When Cu substituting for Ni in NiBiTe in Pmn21 (1 in 8) is calculated with DFT-HSE06, the DOS within ~0.4 eV of EF is 0.387 states/eV per atom.
We ran mBEEF on a substitutional Sn impurity at the Mg site in MgSc3Au2 in Pmc21, No. 26 (site fraction 1/4) and found that its DOS within ~0.4 eV of EF is 0.638 states/eV per atom.
When MgSc5 in P-6m2 is calculated with DFT-HSE06, the DOS within ~0.4 eV of EF is 1.141 states/eV per atom.
When Ru substituting for Ir (site 1 of 3) in La2Ir4InGa3 in P-4m2 (5% Ru) is calculated with HSE12s, the DOS within ~0.4 eV of EF is 0.361 states/eV per atom.
We ran DFT-PBEsol on GaSn2As in I-42d, No. 122 and found that its DOS within ~0.4 eV of EF is 0.096 states/eV per atom, its Hill-averaged shear modulus GH is 25.60 GPa, its aggregate Young's modulus Y (VRH) is 65.43 GPa, its stiffness matrix element C11 is 72.15 GPa, its stiffness matrix element C12 is 38.01 GPa and its stiffness matrix element C13 is 37.07 GPa.
We ran DFT-PBEsol on C substituting for N (next to 6 Nb) in TiNb2N3 in P-6m2 (1 in 12) and found that its DOS within ~0.4 eV of EF is 0.505 states/eV per atom.
When Ba2Sb2As3P in P1, No. 1 is calculated with DFT-HSE06, the DOS within ~0.4 eV of EF is 0.039 states/eV per atom.
When a substitutional Ag impurity at the Ti site (site 1 of 3) in Ti3TaAl8 in Amm2, No. 38 (site fraction 1/9) is calculated with DFT-HSE06, the DOS within ~0.4 eV of EF is 0.289 states/eV per atom.